{"compound": "tetragonal WSi2", "space_group": "I4/mmm", "system": "(001) surface, 11.7 Å film", "method": "PBEsol", "N(E) within ~0.2 eV of E_F [states/eV per atom]": 0.506}
{"compound": "AlS", "system": "Cd substituting for Al in a sheet, 1 in 18", "method": "PBEsol", "remark": "doubtful", "electron affinity [eV]": 5.7}